Simulation summary

Calculations on a calcium dopant on a lanthanum site adjacent to a calcium dopant on a lanthanum site in rhombohedral lanthanum aluminate (R-3c) (energetically preferred configuration in each charge state) with HSEsol (remark: rough, as the host's stress is far from linear; not checked against measurements) yield a minimum principal component of the elastic dipole tensor for q = 0 (positive = expansive) of -7.5 eV, a middle principal value of the elastic dipole tensor P<sub>ij</sub> at q = 0 (positive = expands the crystal) of 2.6 eV and a highest principal component of the elastic dipole tensor, P<sub>max</sub> (charge state 0, positive for expansion of the host) of 4.0 eV.
Calculations on a tungsten dopant on a cadmium site in sphalerite-type cadmium telluride (energetically preferred configuration in each charge state) with HSE06 (remark: not checked against measurements) yield a minimum principal component of the elastic dipole tensor for q = 0 (positive = expansive) of -4.1 eV, a middle principal value of the elastic dipole tensor P<sub>ij</sub> at q = 0 (positive = expands the crystal) of -0.4 eV and a highest principal component of the elastic dipole tensor, P<sub>max</sub> (charge state 0, positive for expansion of the host) of -0.4 eV.
Calculations on a carbon dopant on a silicon site adjacent to a magnesium dopant on a silicon site in α-quartz silica (P3<sub>2</sub>21) (energetically preferred configuration in each charge state) with r2SCAN (remark: the supercell may bias an open shell's anisotropy; not checked against measurements) yield a P<sub>min</sub> (q = -1, E<sub>F</sub> at VBM), lowest principal value of the elastic dipole tensor P<sub>ij</sub> (P > 0 for expansion) of -2.9 eV, an intermediate principal double-force moment of the defect (elastic dipole, positive = expansive), charge -1, Fermi level at the top of the valence band of 2.8 eV and a maximum eigenvalue of the elastic dipole tensor P<sub>ij</sub> for q = -1 and E<sub>F</sub> = E<sub>VBM</sub> (positive = expansive) of 8.7 eV.
Calculations on a tungsten dopant on a silicon site in zinc blende SiGe (chemically ordered alloy, most stable configuration at every charge state) with r2SCAN (remark: the same atoms are lower as another defect; the spin is unsure; not checked against measurements) yield a P<sub>min</sub> (q = -1, E<sub>F</sub> at VBM), lowest principal value of the elastic dipole tensor P<sub>ij</sub> (P > 0 for expansion) of 2.5 eV, an intermediate principal double-force moment of the defect (elastic dipole, positive = expansive), charge -1, Fermi level at the top of the valence band of 2.5 eV and a maximum eigenvalue of the elastic dipole tensor P<sub>ij</sub> for q = -1 and E<sub>F</sub> = E<sub>VBM</sub> (positive = expansive) of 4.9 eV.
Calculations on Ca on Hf's site next to S on O's site in monoclinic HfO2 (P21/c) (in its lowest form at each charge) with DD-r2SCAN (remark: not checked against measurements) yield a minimum principal component of the elastic dipole tensor for q = 0 (positive = expansive) of 14.1 eV, a middle principal value of the elastic dipole tensor P<sub>ij</sub> at q = 0 (positive = expands the crystal) of 19.5 eV and a highest principal component of the elastic dipole tensor, P<sub>max</sub> (charge state 0, positive for expansion of the host) of 32.8 eV.
With DD-r2SCAN, we obtain for a lanthanum dopant on an aluminum site adjacent to an yttrium dopant on an aluminum site in corundum (alumina) (energetically preferred configuration in each charge state) (remark: the supercell may bias an open shell's anisotropy; not checked against measurements) a P<sub>min</sub> (q = +2, E<sub>F</sub> at VBM), lowest principal value of the elastic dipole tensor P<sub>ij</sub> (P > 0 for expansion) of 49.2 eV, an intermediate principal double-force moment of the defect (elastic dipole, positive = expansive), charge +2, Fermi level at the top of the valence band of 52.8 eV and a maximum eigenvalue of the elastic dipole tensor P<sub>ij</sub> for q = +2 and E<sub>F</sub> = E<sub>VBM</sub> (positive = expansive) of 61.0 eV.
Calculations on Ca on Al's site next to interstitial H in wurtzite AlN (P63mc) (in its lowest form at each charge) with DD-r2SCAN (remark: the pair may not be bound; not checked against measurements) yield a P<sub>min</sub> (q = -2, E<sub>F</sub> at VBM), lowest principal value of the elastic dipole tensor P<sub>ij</sub> (P > 0 for expansion) of 8.6 eV, an intermediate principal double-force moment of the defect (elastic dipole, positive = expansive), charge -2, Fermi level at the top of the valence band of 30.5 eV and a maximum eigenvalue of the elastic dipole tensor P<sub>ij</sub> for q = -2 and E<sub>F</sub> = E<sub>VBM</sub> (positive = expansive) of 32.1 eV.
With r2SCAN, we obtain for Ca on La's site next to a vacancy of La in hexagonal La2O3 (P-3m1) (in the lowest form on its migration path) (remark: the pair may not be bound; a rival form or path lies close; not checked against measurements) a P<sub>min</sub> (q = -4, E<sub>F</sub> at VBM), lowest principal value of the elastic dipole tensor P<sub>ij</sub> (P > 0 for expansion) of 0.9 eV, an intermediate principal double-force moment of the defect (elastic dipole, positive = expansive), charge -4, Fermi level at the top of the valence band of 11.8 eV and a maximum eigenvalue of the elastic dipole tensor P<sub>ij</sub> for q = -4 and E<sub>F</sub> = E<sub>VBM</sub> (positive = expansive) of 12.3 eV.
Calculations on a carbon-vacancy complex in diamond-cubic germanium (energetically preferred configuration in each charge state) with HSE06 (remark: the spin is unsure) yield a P<sub>min</sub> (q = -1, E<sub>F</sub> at VBM), lowest principal value of the elastic dipole tensor P<sub>ij</sub> (P > 0 for expansion) of -19.1 eV, an intermediate principal double-force moment of the defect (elastic dipole, positive = expansive), charge -1, Fermi level at the top of the valence band of -19.1 eV and a maximum eigenvalue of the elastic dipole tensor P<sub>ij</sub> for q = -1 and E<sub>F</sub> = E<sub>VBM</sub> (positive = expansive) of -4.4 eV.
With DD-r2SCAN, we obtain for a nitrogen dopant on an oxygen site adjacent to a titanium dopant on an indium site in bixbyite indium oxide (energetically preferred configuration in each charge state) (remark: not checked against measurements) a P<sub>min</sub> (q = +2, E<sub>F</sub> at VBM), lowest principal value of the elastic dipole tensor P<sub>ij</sub> (P > 0 for expansion) of -6.5 eV, an intermediate principal double-force moment of the defect (elastic dipole, positive = expansive), charge +2, Fermi level at the top of the valence band of -2.6 eV and a maximum eigenvalue of the elastic dipole tensor P<sub>ij</sub> for q = +2 and E<sub>F</sub> = E<sub>VBM</sub> (positive = expansive) of 0.0 eV.
Calculations on a tantalum dopant on a gallium site in zinc blende gallium arsenide (F-43m) (energetically preferred configuration in each charge state) with r2SCAN yield a P<sub>min</sub> (q = +1, E<sub>F</sub> at VBM), lowest principal value of the elastic dipole tensor P<sub>ij</sub> (P > 0 for expansion) of 2.9 eV, an intermediate principal double-force moment of the defect (elastic dipole, positive = expansive), charge +1, Fermi level at the top of the valence band of 4.8 eV and a maximum eigenvalue of the elastic dipole tensor P<sub>ij</sub> for q = +1 and E<sub>F</sub> = E<sub>VBM</sub> (positive = expansive) of 4.8 eV.
With DD-r2SCAN, we obtain for Fe on Ga's site next to Ge on Ga's site in beta-Ga2O3 (C2/m) (in its lowest form at each charge) (remark: the supercell may bias an open shell's anisotropy; not checked against measurements) a P<sub>min</sub> (q = +1, E<sub>F</sub> at VBM), lowest principal value of the elastic dipole tensor P<sub>ij</sub> (P > 0 for expansion) of 0.6 eV, an intermediate principal double-force moment of the defect (elastic dipole, positive = expansive), charge +1, Fermi level at the top of the valence band of 0.9 eV and a maximum eigenvalue of the elastic dipole tensor P<sub>ij</sub> for q = +1 and E<sub>F</sub> = E<sub>VBM</sub> (positive = expansive) of 2.2 eV.
With DD-r2SCAN, we obtain for a selenium divacancy in sphalerite zinc selenide (energetically preferred configuration in each charge state) (remark: not checked against measurements) a P<sub>min</sub> (q = +2, E<sub>F</sub> at VBM), lowest principal value of the elastic dipole tensor P<sub>ij</sub> (P > 0 for expansion) of -2.1 eV, an intermediate principal double-force moment of the defect (elastic dipole, positive = expansive), charge +2, Fermi level at the top of the valence band of 4.9 eV and a maximum eigenvalue of the elastic dipole tensor P<sub>ij</sub> for q = +2 and E<sub>F</sub> = E<sub>VBM</sub> (positive = expansive) of 5.9 eV.
With DD-r2SCAN, we obtain for gold at a substitutional site adjacent to hydrogen at an interstitial site in diamond cubic silicon (Fd-3m) (energetically preferred configuration in each charge state) a P<sub>min</sub> (q = -1, E<sub>F</sub> at VBM), lowest principal value of the elastic dipole tensor P<sub>ij</sub> (P > 0 for expansion) of -1.2 eV, an intermediate principal double-force moment of the defect (elastic dipole, positive = expansive), charge -1, Fermi level at the top of the valence band of 2.0 eV and a maximum eigenvalue of the elastic dipole tensor P<sub>ij</sub> for q = -1 and E<sub>F</sub> = E<sub>VBM</sub> (positive = expansive) of 8.5 eV.
Calculations on tin at a substitutional site adjacent to the carbon self-interstitial in carbon (C) (Fd-3m) (energetically preferred configuration in each charge state) with r2SCAN (remark: depends on the cell's size) yield a P<sub>min</sub> (q = -1, E<sub>F</sub> at VBM), lowest principal value of the elastic dipole tensor P<sub>ij</sub> (P > 0 for expansion) of 53.0 eV, an intermediate principal double-force moment of the defect (elastic dipole, positive = expansive), charge -1, Fermi level at the top of the valence band of 65.5 eV and a maximum eigenvalue of the elastic dipole tensor P<sub>ij</sub> for q = -1 and E<sub>F</sub> = E<sub>VBM</sub> (positive = expansive) of 115.6 eV.
Calculations on a hafnium dopant on a silicon site adjacent to a phosphorus dopant on a silicon site in β-silicon nitride (P6<sub>3</sub>/m) (energetically preferred configuration in each charge state) with DD-r2SCAN (remark: not checked against measurements) yield a P<sub>min</sub> (q = +1, E<sub>F</sub> at VBM), lowest principal value of the elastic dipole tensor P<sub>ij</sub> (P > 0 for expansion) of 7.1 eV, an intermediate principal double-force moment of the defect (elastic dipole, positive = expansive), charge +1, Fermi level at the top of the valence band of 16.9 eV and a maximum eigenvalue of the elastic dipole tensor P<sub>ij</sub> for q = +1 and E<sub>F</sub> = E<sub>VBM</sub> (positive = expansive) of 20.3 eV.